compound & space group & method & largest shear thickness coupling k2 [%] & largest clamped film e31f [C/m²] & largest harvesting figure [GPa] \\
\hline
TiAuGa & F-43m, cubic & r²SCAN & 0.5 & 0.30 & 0.4 \\
AgInAl4Se8 & C2, monoclinic & r2SCAN+rVV10 and r2SCAN & 1.4 & 0.22 & 0.61 \\
Cu3POSe3 & Cm, monoclinic & r²SCAN & 2.8 & 0.32 & 1.1 \\
MgBe2Se3 & Cc, monoclinic & r²SCAN & 0.1 & 0.08 & 0.1 \\
γ-TeO2 & P212121 & r²SCAN & 1.5 & 0.53 & 2.5 \\
CuBS2 & P21 & r²SCAN & 9.5 & 0.83 & 8.0 \\
Ba4Lu6O13 & Iba2 & r²SCAN & 0.3 & 0.48 & 1.4 \\
CaAgFeF6 & P4_2nm, tetragonal & r2SCAN+U and HSE06 & 0.3 & 0.11 & 0.21 \\
Zr3Ni4Bi2Sb2 & I-42m, tetragonal & r²SCAN & 0.1 & 0.12 & 0.07 \\
Lu3AlO6 & Cmc21 & r²SCAN & 2.2 & 0.49 & 2.1 \\
Cu6GeWS8 & P6_3mc, hexagonal & r²SCAN & 0.0 & 0.02 & 0 \\
ordered GeSe0.5S0.5 & R3m, rhombohedral & r2SCAN+rVV10 and r2SCAN & 36.9 & 1.29 & 16.2 \\